Computed values

* alpha-alumina (R$\bar{3}$c), interstitial As atom, direction-averaged, q = +3, n$_{def}$ = 1e20 cm⁻³, carrier-phonon scattering not included: PBEsol (partly with r²SCAN force constants) + T-matrix and Boltzmann transport (remark: the same calculation in r2SCAN missed its lab check on dopants that give free carriers; the defect's scattering is probably a little low) lattice thermal conductivity reduction at 300 K 34 %, Δ(1/κ) at 300 K 14 m K/kW
* 4H-silicon carbide, interstitial Fe atom, 4H polytype, -2 charge state, defect concentration 1×10²⁰ cm⁻³, free-carrier scattering neglected, directionally averaged: r²SCAN + T-matrix and Boltzmann transport (remark: this method missed its lab check on dopants that give free carriers; the defect's scattering is probably a little low) lattice thermal conductivity reduction at 300 K 55 %, Δ(1/κ) at 300 K 2.8 m K/kW